Compound & Symmetry & Theory & Formation enthalpy [eV atom⁻¹] \\
\hline
Ba2AgCuBi2 & P-6m2 & rev-vdW-DF2 & -0.59 \\